At the r2SCAN level, the (010) surface of TaNiGe (space group Pnma) (7.5 Å film) shows a vacuum work function of 4.71 eV. At the r2SCAN level, the (110) face of tetragonal Pd3RhSc4 (space group No. 123) (thickness t = 11.3 Å) shows an E_surf of 1.35 J/m2.